First-principles data

transition-state theory on optB88-vdW//r2SCAN+rVV10 run on clean W(110) surface, reaction HfCl4 → HfCl3* + Cl* at a full inhibitor layer of benzenethiol (bound by PhSH → C6H5* + S* + ½ H2; 2.0 per nm²), surface cell area 1.48 nm², p = 10 Pa (remark: not checked against measurements; the product can fall back, so it assumes a further step that takes 1 s; with estimated vibrations) finished: log10 of the site-normalised net rate (s⁻¹) at 150 °C, parallel reactions not considered = -3.0, log10 of the site-normalised net rate (s⁻¹) at 250 °C, parallel reactions not considered = -4.9, log10 of the site-normalised net rate (s⁻¹) at 350 °C, parallel reactions not considered = -6.3
transition-state theory on rev-vdW-DF2//r2SCAN+rVV10 run on clean Cu(111) surface, reaction Hf(NEtMe)4 → C12H31HfN4* + H* (by C-H scission; Hf(NEtMe)4 = tetrakis(ethylmethylamido)hafnium) at a full inhibitor layer of 3-hexyne (bound by hexyne → C6H9* + ½ H2; 2.7 per nm²), surface cell area 1.48 nm², p = 10 Pa (remark: not checked against measurements; a product has no bond to the surface, and might desorb; an unconfirmed saddle; assumes that the H is carried off; the inhibitors move aside, over an unknown barrier; with estimated vibrations) finished: log10 of the site-normalised net rate (s⁻¹) at 150 °C, parallel reactions not considered = -14.5, log10 of the site-normalised net rate (s⁻¹) at 250 °C, parallel reactions not considered = -12.6, log10 of the site-normalised net rate (s⁻¹) at 350 °C, parallel reactions not considered = -11.2
transition-state theory on rev-vdW-DF2//r2SCAN+rVV10 run on bare Mo(110), reaction ZnEt2 → C4H9Zn* + H* (by C-H scission; ZnEt2 = diethylzinc), 1.12 nm² cell, gas at 10 Pa (remark: this method missed its lab check on sticking probabilities; other bonds change too; with estimated vibrations) finished: log10 of the site-normalised net rate (s⁻¹) at 150 °C, parallel reactions not considered = 4.4, log10 of the site-normalised net rate (s⁻¹) at 250 °C, parallel reactions not considered = 4.3, log10 of the site-normalised net rate (s⁻¹) at 350 °C, parallel reactions not considered = 4.3, log10 of the site-normalised net rate (s⁻¹) at 450 °C, parallel reactions not considered = 4.2
transition-state theory on optB88-vdW//r2SCAN+rVV10 run on amorphous SiO2 film surface with an areal OH density of 4.1/nm², reaction [C2H3O2]* + WF6 → F* + [C2H3O2]WF5 at a full inhibitor layer of acetic acid (bound by AcOH + OH* → C2H3O2* + H2O; 3.4 per nm²), less one molecule per cell,, surface cell area 1.45 nm², p = 10 Pa (remark: not checked against measurements; an unconfirmed saddle; one patch of a glass that a learned potential made; the slab has a lower form; with estimated vibrations) finished: log10 of the site-normalised net rate (s⁻¹) at 250 °C, parallel reactions not considered = -6.0, log10 of the site-normalised net rate (s⁻¹) at 400 °C, parallel reactions not considered = -5.1, log10 of the site-normalised net rate (s⁻¹) at 550 °C, parallel reactions not considered = -4.6
transition-state theory on optB88-vdW//r2SCAN+rVV10 run on bare Ru(0001), reaction HfCp(NMe2)3 → C11H22HfN3* + H* (by C-H scission; HfCp(NMe2)3 = (cyclopentadienyl)tris(dimethylamido)hafnium) at a full inhibitor layer of HCOOH (bound by HCOOH → CHO2* + ½ H2; 7.6 per nm²), less one molecule per cell,, 1.57 nm² cell, gas at 10 Pa (remark: not checked against measurements; a product has no bond to the surface, and might desorb; an unconfirmed saddle; assumes that the H is carried off; the inhibitors move aside, over an unknown barrier; with estimated vibrations) finished: log10 of the site-normalised net rate (s⁻¹) at 150 °C, parallel reactions not considered = -3.6, log10 of the site-normalised net rate (s⁻¹) at 250 °C, parallel reactions not considered = -4.3, log10 of the site-normalised net rate (s⁻¹) at 350 °C, parallel reactions not considered = -4.7
transition-state theory on ωB97M-V//r2SCAN+rVV10 run on amorphous Al2O3 film surface with an areal OH density of 7.2/nm², reaction O-H* + Ru(EtCp)2 → O-Ru(EtCp)* + EtCpH (Ru(EtCp)2 = bis(ethylcyclopentadienyl)ruthenium) at a full inhibitor layer of bis(dimethylamino)dimethylsilane (bound by SiMe2(NMe2)2 + H* → SiC4H12N* + C2H7N; 1.8 per nm²), surface cell area 1.11 nm², p = 10 Pa (remark: not checked against measurements; one patch of a glass that a learned potential made; the slab has a lower form; with estimated vibrations) finished: log10 of the site-normalised net rate (s⁻¹) at 150 °C, parallel reactions not considered = -37.6, log10 of the site-normalised net rate (s⁻¹) at 250 °C, parallel reactions not considered = -30.9, log10 of the site-normalised net rate (s⁻¹) at 350 °C, parallel reactions not considered = -26.3
transition-state theory on ωB97M-V//r2SCAN+rVV10 run on amorphous HfO2 with 6.7 OH per nm², reaction SiH3Me → SiH2Me* + H* (SiH3Me = methylsilane), 1.19 nm² cell, gas at 10 Pa (remark: r2SCAN+rVV10 missed its lab check on sticking probabilities; one patch of a glass that a learned potential made; the product can fall back, so it assumes a further step that takes 1 s; the product is barely a minimum; with estimated vibrations) finished: log10 of the site-normalised net rate (s⁻¹) at 150 °C, parallel reactions not considered = -15.3, log10 of the site-normalised net rate (s⁻¹) at 250 °C, parallel reactions not considered = -15.0, log10 of the site-normalised net rate (s⁻¹) at 350 °C, parallel reactions not considered = -14.8, log10 of the site-normalised net rate (s⁻¹) at 450 °C, parallel reactions not considered = -14.6
transition-state theory on optB88-vdW//r2SCAN+rVV10 run on bare TiN(100), reaction Ru(PhEt)(Et-chd) → Ru(PhEt)* + Et-chd* (Ru(PhEt)(Et-chd) = (1-ethyl-1,4-cyclohexadiene)(ethylbenzene)ruthenium), 1.16 nm² cell, gas at 10 Pa (remark: r2SCAN+rVV10 missed its lab check on sticking probabilities; a by-product's leaving isn't counted; a lower path may exist; a lower, reacted state exists; crowded by its periodic images; other bonds change too; the saddle may be that of another motion) finished: log10 of the site-normalised net rate (s⁻¹) at 150 °C, parallel reactions not considered = -2.4, log10 of the site-normalised net rate (s⁻¹) at 250 °C, parallel reactions not considered = -1.5, log10 of the site-normalised net rate (s⁻¹) at 350 °C, parallel reactions not considered = -1.5, log10 of the site-normalised net rate (s⁻¹) at 450 °C, parallel reactions not considered = -1.4
transition-state theory on HSE06-D3(BJ)//r2SCAN+rVV10 run on a-Si3N4 with 4.3 NH2/nm² and 4.3 NH/nm², reaction [C2H3O2]* + WCl5 → Cl* + [C2H3O2]WCl4 at a full inhibitor layer of acetic acid (bound by AcOH + NH2* → C2H3O2* + NH3; 4.3 per nm²), surface cell area 1.16 nm², p = 10 Pa (remark: not checked against measurements; its edge-sharing tetrahedra may be unusually reactive; one patch of a glass that a learned potential made; the slab has a lower form; with estimated vibrations) finished: log10 of the site-normalised net rate (s⁻¹) at 250 °C, parallel reactions not considered = -3.8, log10 of the site-normalised net rate (s⁻¹) at 400 °C, parallel reactions not considered = -3.0, log10 of the site-normalised net rate (s⁻¹) at 550 °C, parallel reactions not considered = -2.6